Simulation summary

[r2SCAN+SOC] Zr5Te6 [P-3m1], Nb substituting for Zr (site 1 of 4), 1 in 15: substitution energy E_sub = 1.7 eV
[PBEsol+D3] Ga4In2Te3S3, Bi(Te) center (next to 3 Ga) in a sheet, substitution level 1/9 (remark: doubtful: it includes the strain energy of another functional's geometry): substitution energy E_sub = 1.3 eV
[r2SCAN] AlB2-type TiB2, F(B) center, substitution level 1/16: substitution energy E_sub = 3.5 eV
[LDA] ordered PbS0.2Te0.8 [C2/m, No. 12], Bi(Pb) center (next to 6 Te), substitution level 1/15 (remark: doubtful: it includes the strain energy of another functional's geometry): substitution energy E_sub = 0.8 eV